First-principles data

clean tungsten (110) surface, inhibitor layer of acetic acid (bound by AcOH → C2H3O2* + ½ H2), supercell area of 1.48 nm² by RPBE//r2SCAN+rVV10 (remark: r2SCAN+rVV10 missed its lab check on layers' densities and losses) -> reaction energy per added molecule (from 4.7 to 6.1 per nm²) -1.18 eV, reaction energy per added molecule (from 6.1 to 6.7 per nm²) -0.25 eV, reaction energy per added molecule (from 6.7 to 7.4 per nm²) 1.55 eV, reaction energy per added molecule (from 7.4 to 8.1 per nm²) 3.40 eV
bare Cu(100) substrate, ordered monolayer of the phosphonic acid C12H11O3P (R-PO(OH)2 → RPO3H* + ½ H2, R = biphenyl-4-yl) by rev-vdW-DF2 (remark: not checked against measurements; a small difference, which magnifies errors) -> reaction energy per added molecule (on going from 3.94 to 4.51 per nm², negative if favourable) -1.6 eV